Calculations on the aqueous species Cu(NO3)3(H2O)²⁻ (tetrahedral, singlet, ligand bound by 3 O; ligand, in any protonation state: nitrate) with ωB97M-V/SMD//B3LYP-D4 with 12 explicit outer waters yield a total charge on the outer waters from IAO population analysis of -0.25 e. Calculations on the aqueous [Ru(C2H3O2)(OH)(H2O)4] complex (octahedral, singlet, ligand bound by 1 carboxyl O; ligand, in any protonation state: acetate) with ωB97M-V/SMD//B3LYP-D4 with 12 explicit outer waters yield a total charge on the outer waters from IAO population analysis of -0.06 e. With ωB97M-V/SMD//B3LYP-D4 with 12 explicit outer waters, we obtain for the aqueous species WO3(C6H4NO2)(OH)²⁻ (octahedral, singlet, ligand bound by 1 carboxyl O and 1 ring N; ligand, in any protonation state: picolinate) a total charge on the outer waters from IAO population analysis of -0.59 e. With ωB97M-V/SMD//B3LYP-D4 with 12 explicit outer waters, we obtain for aqueous [Y(C2H5O7P2)(H2O)6] (square antiprismatic, singlet, ligand bound by 2 phosphoryl O, protonated at alcohol O and phosphoryl O; ligand, in any protonation state: 1-hydroxyethane-1,1-diphosphonate) a total charge on the outer waters from IAO population analysis of 0.08 e. With ωB97M-V/SMD//B3LYP-D4 with 12 explicit outer waters, we obtain for [Zr(C4H3O6)(OH)2(H2O)2]⁻(aq) (pentagonal bipyramidal, singlet, ligand bound by 1 alcohol O, 1 alcohol OH and 1 carboxyl O, protonated at coordinated alcohol O; ligand, in any protonation state: L-tartrate) a total charge on the outer waters from IAO population analysis of -0.21 e. With ωB97M-V/SMD//B3LYP-D4 with 12 explicit outer waters, we obtain for [Ta(C2O4)3(H2O)2]⁻(aq) (dodecahedral, singlet, ligand bound by 6 carboxyl O; ligand, in any protonation state: oxalate) (remark: a species may have a lower form) a total charge on the outer waters from IAO population analysis of 0.14 e. Calculations on aqueous [Pd(C2H4NO2)2] (square planar, singlet, ligand bound by 2 amine N and 2 carboxyl O; ligand, in any protonation state: glycinate) with ωB97M-V/SMD//B3LYP-D4 with 12 explicit outer waters yield a total charge on the outer waters from IAO population analysis of -0.18 e. Calculations on aqueous [Sn(NH2OH)2(H2O)2]²⁺ (seesaw, singlet, ligand bound by 2 O on N, protonated at amine N ×2; ligand, in any protonation state: hydroxylamine) with ωB97M-V/SMD//B3LYP-D4 with 12 explicit outer waters yield a total charge on the outer waters from IAO population analysis of 0.40 e. With ωB97M-V/SMD//B3LYP-D4 with 12 explicit outer waters, we obtain for aqueous [Fe(C2H4NO2)2(H2O)2] (octahedral, quintet, ligand bound by 2 amine N and 2 carboxyl O; ligand, in any protonation state: glycinate) (remark: a structure keeps a stray imaginary mode) a total charge on the outer waters from IAO population analysis of -0.11 e. Calculations on the aqueous [Hf(C5H9NO2)(OH)4(H2O)] complex (octahedral, singlet, ligand bound by 1 carboxyl O, protonated at amine N; ligand, in any protonation state: L-prolinate) with ωB97M-V/SMD//B3LYP-D4 with 12 explicit outer waters yield a total charge on the outer waters from IAO population analysis of -0.12 e. Calculations on the dication [Hf(C9H6NO)(OH)(H2O)5]²⁺ in water (dodecahedral, singlet, ligand bound by 1 phenolic O and 1 ring N; ligand, in any protonation state: 8-hydroxyquinolinate) with ωB97M-V/SMD//B3LYP-D4 with 12 explicit outer waters yield a total charge on the outer waters from IAO population analysis of 0.53 e. Calculations on aqueous [Pt(C2H4NO2)2] (square planar, singlet, ligand bound by 2 amine N and 2 carboxyl O; ligand, in any protonation state: glycinate) with ωB97M-V/SMD//B3LYP-D4 with 12 explicit outer waters yield a total charge on the outer waters from IAO population analysis of -0.10 e. With ωB97M-V/SMD//B3LYP-D4 with 12 explicit outer waters, we obtain for the [Ag(C10H12N2O8)(H2O)]³⁻ anion in water (trigonal prismatic, singlet, ligand bound by 2 amine N and 3 carboxyl O; ligand, in any protonation state: ethylenediaminetetraacetate) a total charge on the outer waters from IAO population analysis of -0.90 e. With ωB97M-V/SMD//B3LYP-D4 with 12 explicit outer waters, we obtain for aqueous [Ti(C2O4)2(H2O)3] (pentagonal bipyramidal, singlet, ligand bound by 4 carboxyl O; ligand, in any protonation state: oxalate) a total charge on the outer waters from IAO population analysis of 0.32 e. Calculations on the aqueous species TeOF3(OH)²⁻ (square-pyramidal, spin multiplicity 1) with ωB97M-V/SMD//B3LYP-D4 with 12 explicit outer waters yield a total charge on the outer waters from IAO population analysis of -0.54 e. With ωB97M-V/SMD//B3LYP-D4 with 12 explicit outer waters, we obtain for the aqueous [Te(C2H3O2)(OH)3(H2O)2] complex (octahedral, singlet, ligand bound by 1 carboxyl O; ligand, in any protonation state: acetate) a total charge on the outer waters from IAO population analysis of 0.05 e. Calculations on aqueous [Hf(C7H5O2)(OH)3(H2O)2] (pentagonal bipyramidal, singlet, ligand bound by 2 carboxyl O; ligand, in any protonation state: benzoate) with ωB97M-V/SMD//B3LYP-D4 with 12 explicit outer waters yield a total charge on the outer waters from IAO population analysis of -0.12 e. Calculations on the aqueous species TiF4(OH)(H2O)²⁻ (doublet state, octahedral geometry) with ωB97M-V/SMD//B3LYP-D4 with 12 explicit outer waters yield a total charge on the outer waters from IAO population analysis of -0.49 e. Calculations on the aqueous [Ce(HPO4)(H2PO4)(H2O)4] complex (pentagonal bipyramidal, doublet, ligand bound by 3 phosphoryl O, protonated at phosphoryl O ×3; ligand, in any protonation state: phosphate) with ωB97M-V/SMD//B3LYP-D4 with 12 explicit outer waters yield a total charge on the outer waters from IAO population analysis of 0.08 e. With ωB97M-V/SMD//B3LYP-D4 with 12 explicit outer waters, we obtain for the dication [Ce(C3H6NO2)(H2O)6]²⁺ in water (dodecahedral, doublet, ligand bound by 2 carboxyl O; ligand, in any protonation state: β-alaninate) a total charge on the outer waters from IAO population analysis of 0.36 e. With ωB97M-V/SMD//B3LYP-D4 with 12 explicit outer waters, we obtain for [Al(C8H4O4)(H2O)4]⁺(aq) (octahedral, singlet, ligand bound by 2 carboxyl O; ligand, in any protonation state: phthalate) a total charge on the outer waters from IAO population analysis of 0.49 e.